Computed values

Ca₃Au₄B₂F₃₂ in P3 by r²SCAN+rVV10 => mean atomic volume 14.7 Å³/atom